Calculations on a supported Fe cluster of 2 atoms on α-SiO2(101) (cristobalite) with 4.9 single SiOH/nm² (unreacted with the surface) with HSE06+D3(BJ)//r²SCAN+rVV10 (remark: the same calculation in r2SCAN+rVV10 missed its lab check; may include a change of the surface itself; rests on an intact structure that is metastable against reacting with the surface) yield a relative energy of the upright or heaped isomer with respect to the flat-lying isomer of -0.25 eV.